Calculated properties

Calculations on C12H8Br2N2O2Os (Pc, monoclinic) with r²SCAN+rVV10 yield a VB1–VB2 splitting of 0.05 eV. Calculations on AtLa3O4 (P4/mmm, tetragonal) with r²SCAN+SOC yield a SOC-induced valence-band spin splitting of 0.00 meV, a valence-band spin-splitting coefficient α of 0.00 eV Å, a spin splitting of the conduction band of 0.00 meV and a spin-splitting parameter α of the conduction band of 0.00 eV Å. With r²SCAN, we obtain for Al4Pt3Rh (R3, rhombohedral) a mean atoms-in-molecules (AIM) charge on Rh of -1.86 e, a mean atoms-in-molecules (AIM) charge on Pt of -2.21 e and a mean atoms-in-molecules (AIM) charge on Al of 2.12 e. With r²SCAN+rVV10, we obtain for NaPuBr4 (C2/m) a formation energy from the elements of -1.85 eV/atom.